DFT results

[r2SCAN+U and HSE06] Zn2V3O8 [C2/m]: highest infrared-active longitudinal optical mode frequency = 825 1/cm
[DFT (r2SCAN)] SrBiO3 [R-3]: highest infrared-active longitudinal optical mode frequency = 557 1/cm
[DFT (r2SCAN)] pyrochlore bismuth platinate (remark: has imaginary modes): highest infrared-active longitudinal optical mode frequency = 620 1/cm
[DFT (r2SCAN)] BaPb2IF5 [P4/nmm]: highest infrared-active longitudinal optical mode frequency = 373 1/cm